Calculated properties

at 0 K, r²SCAN predicts that Y2Ti3O9 (Cc) has a largest clamped electro-optic coefficient of 23.08 pm/V, a clamped Pockels figure of merit n³r maximised over direction of 262.3 pm/V and a max. n³r^S/ε (ε parallel to the field) of 6.50 pm/V.
DFT-PBEsol predicts that Li1 Rh2 Sn1 (Fm3̄m) has a formation energy of -0.55 eV atom⁻¹.
time-dependent LDA gives B2 Ru1 W1 (Amm2) a main EELS peak energy (TDDFT) of 27.9 eV.
DFT-r2SCAN gives O4 Pa1 Tl1 (I4₁/a) a calculated density of 10.24 g/cm^3, an energy relative to competing phases of 21 meV atom⁻¹ and an E_coh of 5.85 eV atom⁻¹.
DFT-r2SCAN predicts that KBi2 (Fd-3m) has a calculated density of 7.03 g/cm^3, an energy relative to competing phases of -28 meV atom⁻¹, an E_coh of 2.16 eV atom⁻¹ and a total DOS at the Fermi energy of 0.39 per eV per atom.
In experiments on NaF (Fm-3m), the cohesive energy is 760 kJ/mol (atomization energy of the solid, per formula unit). In experiments on NaF (villiaumite, cubic, Fm-3m), the density is 2.79 g/cm³. r²SCAN+rVV10 gives sodium fluoride (NaF) (P4₂/m) a calculated density of 2.57 g/cm^3, an energy relative to competing phases of 39 meV atom⁻¹ and an E_coh of 3.95 eV atom⁻¹.
DFT-r2SCAN predicts that Ag3 Cl1 O4 Se1 (P4̄3m) has an ion-clamped dielectric constant of 4.07, a wavenumber of the lowest optical phonon at the Γ point of 35 cm^-1, a top of the phonon spectrum at Γ with the LO–TO correction applied of 844 cm^-1 and an average frequency ω_avg of the polar lattice vibrations of 71 cm^-1.
Measurements on PbS (Fm-3m) find a refractive index of 4.29 (at 619.9 nm). r²SCAN, of the electrons alone predicts that galena (lead sulphide) (Fm3̄m) has an optical anisotropy Δn of 0.000 and a real part of the refractive index of 3.789.
r²SCAN+rVV10 predicts that Br6 Cl2 Ta1 Tl1 (P1̄) has a magnetization M of 0.00 Bohr magnetons per atom.
r²SCAN+rVV10, harmonic gives Ba2 Ge2 Se5 (Pnma) a 1D u_rms(Ge) at 298 K (r2SCAN+rVV10) of 0.121 Å.
DFT-r2SCAN gives As2 Fe1 Mn1 Na1 (I4̄m2) a calculated density of 4.60 g/cm^3, an energy relative to competing phases of 47 meV atom⁻¹, an E_coh of 3.35 eV atom⁻¹ and a total DOS at the Fermi energy of 0.25 per eV per atom.
DFT-r2SCAN gives Ca1 Ge2 Ir2 (I4/mmm) a calculated density of 10.56 g/cm^3, an energy relative to competing phases of -99 meV atom⁻¹, an E_coh of 5.55 eV atom⁻¹ and a total DOS at the Fermi energy of 0.25 per eV per atom.